DFT-PBEsol gives a sheet of VSn2Se6 [P-31m] (1 layer) (remark: doubtful: the cells may differ in a second way, such as a distortion that only some of them made, so their differences needn't come from the stated change) a density of states within about 0.2 eV of the Fermi energy of 0.480 states/eV per atom. DFT-PBEsol predicts that the (100) facet of AgFe2Pd6 [C2/m] (8.1 Å film) has a density of states within about 0.2 eV of the Fermi energy of 0.732 states/eV per atom, a spin polarisation near the Fermi level of -40.20 % and a max. atomic spin moment ms of 3.212 μ_B. DFT (LDA) predicts that the (010) facet of CS2Se3Y6 [C2/m] (11.6 Å film) has a density of states within about 0.2 eV of the Fermi energy of 0.579 states/eV per atom. HSE12s predicts that the (100) facet of Cu3Ni4 [I4/mmm] (4.9 Å film) has a density of states within about 0.2 eV of the Fermi energy of 0.310 states/eV per atom, a spin polarisation near the Fermi level of -7.71 % and a max. atomic spin moment ms of 1.035 μ_B. SCAN+rVV10 gives the (0001) surface of Ti2TaMo2 [R-3m] (9.2 Å film) a density of states within about 0.2 eV of the Fermi energy of 1.232 states/eV per atom. HISS predicts that the (10-10) facet of MgRh3Y2 [P-3m1] (12.1 Å film) (remark: doubtful) has a density of states within about 0.2 eV of the Fermi energy of 0.218 states/eV per atom. WC predicts that Sc2Y3 [R-3m] has a density of states within about 0.2 eV of the Fermi energy of 1.640 states/eV per atom. optPBE-vdW predicts that the (100) surface of TiCoGe2 [P4/nmm] (7.4 Å film) has a density of states within about 0.2 eV of the Fermi energy of 0.642 states/eV per atom. SCAN+rVV10 predicts that the (001) facet of Mo8Ta3W [Immm] (9.5 Å film) has a density of states within about 0.2 eV of the Fermi energy of 0.816 states/eV per atom. DFT-r2SCAN predicts that a film with its surfaces parallel to the (110) planes of ordered Sr0.5Ca0.5Ag (about 11 Å thick, with Y for the outermost Ca) (remark: doubtful) has a density of states within about 0.2 eV of the Fermi energy of 0.787 states/eV per atom. r2SCAN-L predicts that the (100) facet of BaCuGa3 [I4mm] (8.8 Å film) (remark: doubtful) has a density of states within about 0.2 eV of the Fermi energy of 0.621 states/eV per atom. DFT-r2SCAN predicts that TaRuCu2 [I4/mmm] has a density of states within about 0.2 eV of the Fermi energy of 0.389 states/eV per atom and an avg. Fermi velocity vF of 4.453 10⁵ m/s. DFT-PBEsol gives L21 Au2GdIn a density of states within about 0.2 eV of the Fermi energy of 0.469 states/eV per atom, an avg. Fermi velocity vF of 7.651 10⁵ m/s, a spin polarisation near the Fermi level of -24.78 % and a max. atomic spin moment ms of 6.992 μ_B. DFT-r2SCAN predicts that the (100) facet of Co2LaP2 [P4/nmm] (4.0 Å film) (remark: doubtful) has a density of states within about 0.2 eV of the Fermi energy of 0.514 states/eV per atom, a spin polarisation near the Fermi level of -7.40 % and a max. atomic spin moment ms of 1.540 μ_B. DFT-r2SCAN gives GaAlNAs [Pmn21] a density of states within about 0.2 eV of the Fermi energy of 0.045 states/eV per atom. HISS predicts that Pt4Ru5 [I4/mmm] has a density of states within about 0.2 eV of the Fermi energy of 0.475 states/eV per atom. DFT-HSE06 predicts that the (100) surface of LaRuIrB2 [I-4m2] (3.9 Å film) has a density of states within about 0.2 eV of the Fermi energy of 0.605 states/eV per atom. DFT-HSE06 predicts that a film with its surfaces parallel to the (100) planes of AlCu8 (about 8 Å thick ({110} on the underlying cubic axes), with Co for the outermost Cu) has a density of states within about 0.2 eV of the Fermi energy of 0.255 states/eV per atom, a spin polarisation near the Fermi level of -7.70 % and a max. atomic spin moment ms of 1.987 μ_B. r2SCAN+rVV10 predicts that the (010) facet of Ni2Sc2Zn [Immm] (10.2 Å film) has a density of states within about 0.2 eV of the Fermi energy of 0.770 states/eV per atom. DFT-PBEsol predicts that the (010) facet of La3Mn2N5 [Immm] (5.6 Å film) (remark: not the ground state) has a density of states within about 0.2 eV of the Fermi energy of 0.392 states/eV per atom, a spin polarisation near the Fermi level of -4.59 % and a max. atomic spin moment ms of 2.508 μ_B. DFT-r2SCAN predicts that L21 InPt2Sc has a density of states within about 0.2 eV of the Fermi energy of 0.425 states/eV per atom and an avg. Fermi velocity vF of 8.017 10⁵ m/s. DFT-r2SCAN predicts that Mo2NbV [Fm-3m] has a density of states within about 0.2 eV of the Fermi energy of 0.651 states/eV per atom and an avg. Fermi velocity vF of 6.839 10⁵ m/s. DFT-r2SCAN gives a film with its surfaces parallel to the (110) planes of Fe3Ni2Pt (about 7 Å thick (on the ordered crystal's own axes), with Ru for the outermost Fe) a density of states within about 0.2 eV of the Fermi energy of 0.795 states/eV per atom, a spin polarisation near the Fermi level of -49.18 % and a max. atomic spin moment ms of 3.174 μ_B. DFT-PBEsol gives the (0001) facet of C40 Ge2Ta (4.5 Å film) a density of states within about 0.2 eV of the Fermi energy of 0.647 states/eV per atom.